Crystal  Theory  Static SHG coefficient d for parallel polarizations in the optimal direction [pm/V]  Powder d_eff in the static limit [pm/V]
beta-sodium aluminate  r²SCAN, static, by perturbation theory  0.544  0.25